Simulation summary

Si2H6 adsorbed on Co/Si-terminated CoSi(100) precovered with 3.4 CO per nm² (1.17 nm² cell) was studied in rev-vdW-DF2 (remark: it may split as it lands), where its minimum adsorbate–surface Si–Co distance equals 2.32 Å, its minimum adsorbate–surface H–Co distance equals 1.52 Å, its length of the longest Si-H bond within the adsorbed species equals 1.83 Å and its adsorbate Si–Si bond length equals 2.43 Å.